{"formula": "PtMoTe4", "sg": "P-6m2", "case": "+1% biaxial strain in the (0001) plane", "xc": "rev-vdW-DF2", "density of states within about 0.2 eV of the Fermi level [states/eV per atom]": 0.497, "mean in-plane stress, positive in tension [GPa]": 0.823}
{"formula": "RuNi", "sg": "P4/mmm", "case": "+3% uniaxial strain along [100], other dimensions held", "xc": "PET-OMat-S (machine-learned potential)", "energy relative to the unstrained cell [meV/atom]": 11.28, "uniaxial stress, positive in tension [GPa]": 9.200}
{"formula": "Li2BiNbO6", "sg": "R-3", "case": "on the lattice of Li2TaNbO6", "xc": "PW91", "electron effective mass [electron masses]": 0.70}
{"formula": "RuCoNi2Si8", "sg": "R3m", "case": "at 4 GPa", "xc": "DFT (PBEsol)", "volume [Å³ per atom]": 13}
{"formula": "GeCrTe3", "case": "sheet, +1.6% biaxial strain in its plane", "xc": "rSCAN", "ionization energy [eV]": 5.3}
{"formula": "MoReTe4", "sg": "P-6m2", "xc": "PBE+D3(BJ)", "volume [Å³ per atom]": 24}
{"formula": "HfZrN2", "sg": "C2/m", "xc": "vdW-DF-cx", "formation energy [eV per atom]": -2.1}
{"formula": "CoB (cobalt monoboride)", "sg": "Pnma", "case": "-1% uniaxial strain along [100]", "xc": "DFT (PBEsol)", "calculated band gap [eV]": 0.0, "experimental value": "unstrained CoB (Pnma): band gap = 0 eV (a metal, no gap)"}
{"formula": "Na2Se", "sg": "P63/mmc", "xc": "PBE+D4", "bulk modulus [GPa]": 27}
{"formula": "AuBr", "case": "sheet", "xc": "DFT (r2SCAN)", "remark": "without LO-TO splitting", "highest zone-center phonon [cm⁻¹]": 240}
{"formula": "Bi3SbTe6", "case": "atomically thin sheet, +0.5% biaxial strain in its plane", "xc": "DFT (PBEsol)", "electron affinity [eV]": 4.5}
{"formula": "Pb2ZrSnO6", "sg": "P4/mmm", "case": "at 4 GPa", "xc": "DFT-LDA", "hole mass (harmonic mean over directions) [m_e]": 0.457}
{"formula": "CaS3 (calcium trisulfide)", "sg": "Pmm2", "case": "at 1 GPa", "xc": "LAK", "remark": "doubtful", "density of states within about 0.2 eV of the Fermi level [states/eV per atom]": 0.148}
{"formula": "ScIn2Ga3N6", "sg": "P31m", "xc": "DFT (r2SCAN)", "calculated smallest direct gap [eV]": 1.914}
{"formula": "CsSrCl3 (cesium strontium chloride)", "sg": "Cm", "xc": "GW (G0W0 from PBE)", "calculated band gap [eV]": 7.6}
{"formula": "W2Mo2Se3STe4", "case": "sheet, +1% biaxial strain in its plane", "xc": "DFT (PBE)", "energy relative to the unstrained cell [meV/atom]": 2.331, "mean in-plane stress, positive in tension [N/m]": 1.161}